First-principles data

We ran BEEF-vdW on rescaled rev-vdW-DF2 geometries on the TaSi2(10-12) slab with one Zr atom substituted at the Ta site 4.2 Å below its Si-terminated surface (remark: the same calculation in rev-vdW-DF2 missed its lab check on pure metals) and found that its substitution energy of Zr for Ta relative to bulk Zr and bulk Ta is -0.02 eV.
When Co/Si-terminated CoSi(100) with one Si atom 3.0 Å below the surface replaced by Ir is calculated with BEEF-vdW on rescaled rev-vdW-DF2 geometries (remark: the same calculation in rev-vdW-DF2 missed its lab check on pure metals; the clean slab may be magnetic), the substitution energy of Ir for Si relative to bulk Ir and bulk Si is 2.42 eV.
When Au on Ta's site in amorphous Ta4N (mean over sites) is calculated with PBEsol on r²SCAN geometries (remark: not checked against measurements; a learned potential made the glass), the E_sub with μ_Au and μ_Ta set to the bulk elements is 0.97 eV.
We ran PBEsol on r²SCAN geometries on Ta on W's site in amorphous W39Si23N38 (mean over sites) (remark: not checked against measurements; a learned potential made the glass) and found that its E_sub with μ_Ta and μ_W set to the bulk elements is -1.14 eV.
We ran rev-vdW-DF2 on palladium replacing one silicon atom in the topmost atomic plane of the nickel/silicon-terminated (010) surface of NiSi (c > a > b cell setting) (remark: this method missed its lab check on pure metals) and found that its substitution energy of Pd for Si relative to bulk Pd and bulk Si is 0.51 eV and its segregation energy E_seg with respect to the same type of site at a depth of 5.0 Å (negative if this site is favoured) is -0.94 eV.
We ran RPBE on r²SCAN geometries on substitutional Ge on the Ti site in amorphous Ru50Ti50 (mean of the per-site values) (remark: not checked against measurements; a learned potential made the glass; only 1 site gave a value) and found that its E_sub with μ_Ge and μ_Ti set to the bulk elements is 0.09 eV.
We ran rev-vdW-DF2 on one silicon atom replacing a host atom 3.4 Å beneath the (100) face of ferromagnetic nickel (remark: this method missed its lab check on pure metals) and found that its substitution energy ΔE_sub (Si source: solid Si, Ni sink: bulk ferromagnetic Ni) is -1.57 eV and its segregation energy E_seg with respect to the same type of site at a depth of 5.2 Å (negative if this site is favoured) is 0.03 eV.
We ran PBEsol on r²SCAN geometries on Pt on Ru's site in amorphous Ru46W28N26 (mean over sites) (remark: not checked against measurements; a learned potential made the glass; the glass settled further at some sites; only 2 sites gave a value) and found that its E_sub with μ_Pt and μ_Ru set to the bulk elements is 0.07 eV.
We ran r2SCAN on substitutional Re on the Ta site in amorphous Ta50C25N25 (mean of the per-site values) (remark: not checked against measurements; a learned potential made the glass) and found that its E_sub with μ_Re and μ_Ta set to the bulk elements is 1.56 eV.
We ran PBEsol on r²SCAN geometries on substitutional Pd on the Ni site in amorphous Ni55W45 (mean of the per-site values) (remark: not checked against measurements; a learned potential made the glass) and found that its E_sub with μ_Pd and μ_Ni set to the bulk elements is 0.42 eV.
We ran rev-vdW-DF2 on a single Hf-for-Ti substitution 0.6 Å deep in the Si/Ti-terminated C54-TiSi2(131) slab (indexed with a < b < c) (remark: this method missed its lab check on pure metals) and found that its substitution energy of Hf for Ti relative to bulk Hf and bulk Ti is 0.30 eV and its segregation energy E_seg with respect to the same type of site at a depth of 4.6 Å (negative if this site is favoured) is -0.04 eV.
When Si/Ti-terminated TiSi(210) with one Ti atom 3.1 Å below the surface replaced by Zn (lattice parameters b < c < a) is calculated with rev-vdW-DF2 (remark: this method missed its lab check on pure metals), the substitution energy of Zn for Ti relative to bulk Zn and bulk Ti is 2.85 eV and the segregation energy E_seg with respect to the same type of site at a depth of 5.1 Å (negative if this site is favoured) is -0.30 eV.
We ran r²SCAN+rVV10 on rescaled rev-vdW-DF2 geometries on the ZrSi2(021) slab with one Pt atom substituted at the Zr site 1.1 Å below its Si-terminated surface (unit-cell axes c < a < b) (remark: the same calculation in rev-vdW-DF2 missed its lab check on pure metals) and found that its substitution energy of Pt for Zr relative to bulk Pt and bulk Zr is 1.49 eV and its segregation energy E_seg with respect to the same type of site at a depth of 4.6 Å (negative if this site is favoured) is -1.40 eV.
We ran RPBE on r²SCAN geometries on substitutional V on the Mo site in amorphous Mo2C (mean of the per-site values) (remark: not checked against measurements; a learned potential made the glass) and found that its E_sub with μ_V and μ_Mo set to the bulk elements is -0.63 eV.
We ran RPBE on rescaled rev-vdW-DF2 geometries on the IrSi(011) slab with one Rh atom substituted at the Ir site 0.8 Å below its Si-terminated surface (c > a > b cell setting) (remark: the same calculation in rev-vdW-DF2 missed its lab check on pure metals) and found that its substitution energy of Rh for Ir relative to bulk Rh and bulk Ir is -0.34 eV and its segregation energy E_seg with respect to the same type of site at a depth of 3.5 Å (negative if this site is favoured) is -0.01 eV.
We ran BEEF-vdW on rescaled rev-vdW-DF2 geometries on Zr in place of one Ta atom 4.6 Å below the Ta(110) surface (remark: the same calculation in rev-vdW-DF2 missed its lab check on pure metals) and found that its substitution energy of Zr for Ta relative to bulk Zr and bulk Ta is 0.51 eV.